Calculated properties

DFT (r2SCAN) run on Fe2Zn11 (I-43m) finished: electrons per atom (filled shells, Fe 3d) = 7.1, band centre from the Fermi level (filled shells, Fe 3d) = -2.12 eV, electrons per atom (filled shells, Zn 3d) = 10, band centre from the Fermi level (filled shells, Zn 3d) = -7.75 eV
DFT (r2SCAN) run on tetragonal YPd2Sn2 (I4/mmm) finished: plasma frequency = 5.33 eV, rms Fermi velocity = 6.85 ×10⁵ m/s, resistivity times mean free path = 13.0 ×10⁻¹⁶ Ω m², lowest plasma frequency = 4.81 eV, highest plasma frequency = 6.24 eV, resistivity times mean free path along best axis = 9.69 ×10⁻¹⁶ Ω m²